| Compound | Space group | Method | Formation energy per atom [eV per atom] |
|---|---|---|---|
| Zr13Nb3N16 | P-6m2 | DFT (r2SCAN) | -1.67 |